HSE06 predicts that a Pb3S2I2(110) slab (C2/m) (d_slab = 12.3 Å) has a mean nearest-neighbour distance of 2.829 Å, a slab thickness d between the centres of the outermost atoms of 10.68 Å and a minimum nearest-neighbour distance of 2.606 Å.
r²SCAN gives the (10-10) surface of Ta2W (P-3m1) (7.9 Å film) a mean nearest-neighbour distance of 2.685 Å, a slab thickness d between the centres of the outermost atoms of 6.339 Å and a minimum nearest-neighbour distance of 2.639 Å.